HSE gives the tetragonal Cs2MgI4 (100) surface (space group I4/mmm) (film thickness 5.8 Å) an ionization potential (IP) of 5.91 eV. r²SCAN predicts that a neutral molybdenum vacancy (V(Mo)) in rhombohedral MoCo5 (space group R-3c) (Mo-rich limit, 36-atom supercell) has a ΔE_f of 1.08 eV.